DFT results

According to r2SCAN ΔSCF on r2SCAN+rVV10 geometries, a C atom (in C6H14N; bonded to H, N and 2 C; one of 2 alike) of the adsorbed product of the step SiH3* → SiH2* + H* (earlier: SiH3(NiPr2) dissociates at its bond to NiPr2) on bare (10-10) facet of hexagonal wurtzite ZnO (adsorption density 0.75 nm⁻²) (remark: not checked against measurements; the product may have lower forms) has a core-level C 1s binding-energy shift (relative to C bonded to H, N and 2 C in gaseous SiH3(NiPr2)) of -1.32 eV, an initial-state part of the C 1s shift (relative to C bonded to H, N and 2 C in gaseous SiH3(NiPr2)) of -0.04 eV and a final-state (screening) part of the C 1s shift (relative to C bonded to H, N and 2 C in gaseous SiH3(NiPr2)) of -1.28 eV. According to RPBE ΔSCF on r2SCAN+rVV10 geometries, a Si atom (bonded to H and N, and to 3 Ru of the surface) of intact adsorbed SiH3(NMe2) on H/Ru(0001) (1 ML, fcc hollow) (adsorption density 0.99 nm⁻²) (remark: its lab check passed, but had no case like this) has a Si 2p3/2 binding energy (referenced to the Fermi level, calibrated to one measured line) of 100.46 eV.